First-principles data

Compound, Space group, Case, Theory, Total density-of-states effective mass at room temperature [m₀], Band-edge effective density of states at room temperature [×10¹⁹ per cm³], Model-predicted Seebeck coefficient α at a doping level of 1e18 cm⁻³ and T = 300 K [μV K⁻¹], Calculated maximum power factor S²σ at room temperature [μW/(cm K²)], ion-clamped dielectric constant, ε_s
HfSe3, "P21/m, monoclinic", valence-band holes, PBEsol on HSE06 bands+SOC, 0.90, 2.2, 440, 7.4, 9.40, 13.2
In7AlP8, "F-43m, cubic", valence-band holes, PBEsol on HSE06 bands+SOC, 1.0, 2.6, 460, 21, 9.00, 11.8
SrCu2O2, "I41/amd, tetragonal", electron carriers, PBEsol on HSE06 bands+SOC, 0.30, 0.41, -320, 3.8, 5.10, 14.4
MgCd7Te8, "F-43m, cubic", valence-band holes, PBEsol on HSE06 bands+SOC, 0.85, 2.0, 450, 13, 6.90, 9.8
CuAu-ordered Ga2AsP, -, valence-band holes, PBEsol on HSE06 bands+SOC, 0.50, 0.89, 390, 23, 10.3, 12.4
Al2SbAs, "P-4m2, tetragonal", valence-band holes, PBEsol on HSE06 bands+SOC, 0.32, 0.46, 310, 14, 9.40, 11.1
InAl7N8, "Cm, monoclinic", electron carriers, PBEsol on HSE06 bands, 0.30, 0.40, -300, 17, 4.30, 8.4
periclase (MgO), -, electron carriers, PBEsol on HSE06 bands, 0.36, 0.54, -320, 8.5, 2.90, 10.0